Calculations on the (01-12) surface of Sr2Rh3 [R-3m] with r²SCAN yield an E_surf of 0.53 J m-2.
With r2SCAN+U, we obtain for the (10-14) surface of NiTh(BO3)2 [R-3] an ionization potential (IP) of 6.16 eV.
With r²SCAN, we obtain for ClO5YZr2 [No. 14] a magnetization M of 0.00 Bohr magnetons per atom.
With r²SCAN, we obtain for CHfN4Sc3Zr [No. 186] a modulus of rigidity (G) of 149 GPa and a tensile modulus of 365 GPa.
Calculations on Ni3InSnSe2 [R-3m] with r²SCAN yield a modulus of rigidity (G) of 38 GPa and a tensile modulus of 98 GPa.
With r²SCAN, we obtain for In5IrSm3 [No. 189] a D_calc of 8.84 g/cm3, an E_compound − E_competing phases of 69 meV per atom and a density of states at the Fermi level of 0.47 per eV per atom.
With r2SCAN+rVV10, we obtain for UO2(SO4) (uranyl sulfate) [No. 12] a formation enthalpy of -2.34 eV/atom. As measured, UO2(SO4) (phase not stated) has a formation enthalpy of -1845.1 kJ/mol (298.15 K).
Calculations on AsBi3O6 [No. 2] with HSE06 yield a calculated VBM–CBM gap of 3.48 eV.
Calculations on the (100) face of defect chalcopyrite cadmium thioaluminate with r2SCAN+rVV10 yield an ionization potential (IP) of 6.65 eV.
With r²SCAN, we obtain for the (11-20) face of CuO4TmZn2 [No. 164] an E_surf of 1.13 J m-2.
With r²SCAN, we obtain for AlNi4Si3 [No. 146] a magnetization M of 0.00 Bohr magnetons per atom.
Calculations on a neutral missing Te atom (VTe) in ordered Ba0.2Sr0.8Te [No. 139] with r2SCAN+rVV10 yield a ΔM_tot per vacancy of 0.00 μ_B.